Simulation summary

crystal & symmetry & system & method & volume [Å³ per atom] \\
\hline
LuPtP & P$\bar{6}$m2 & - & LDA & 17.4 \\
LaRhP & I4$_1$md & - & MS-B86bl & 20.4 \\
Y$_6$AlGaCN & F$\bar{4}$3m & - & HSE06 & 22.2 \\
Ta$_2$CoRu$_5$ & I4/mmm & - & LDA & 13.7 \\
BaMg$_4$Ge$_2$Si & P4/mmm & - & LDA & 22.3 \\
Ti$_2$NiSi$_2$ & P4/mbm & - & r²SCAN & 13.7 \\
Zr$_3$B$_4$ & Immm & - & r²SCAN+rVV10 & 12.1 \\
Ba$_2$LuPO$_6$ & Fm$\bar{3}$m & - & PBEsol & 12.4 \\
MoB$_3$ & R$\bar{3}$m & (0001) in-plane biaxial strain of +0.8% & HSE06 & 9.1 \\
L12 Ni$_3$Ge & - & (111) in-plane biaxial strain of -4.5% & PBEsol & 10.3 \\
CdTl$_4$Sb$_4$S & R3m & - & HSE12s & 34.8 \\
FrRb$_2$Ag$_3$P$_2$ & R$\bar{3}$m & - & rVV10 & 30.0 \\
LaSe$_2$ & Immm & (010) in-plane biaxial strain of +1.5% & HSE06 & 30.2 \\
GaAlN2 & Pmc21 & -2% biaxial strain in the (001) plane & MACE-MPA-0 (machine-learned potential) & 10.8 \\
CuTi2P3 & P-4m2 & - & HSE06 & 14.3 \\
ordered Ge$_{0.25}$Sn$_{0.75}$O$_2$ & Pmmm & - & PET-OMat-S (machine-learned potential) & 11.9 \\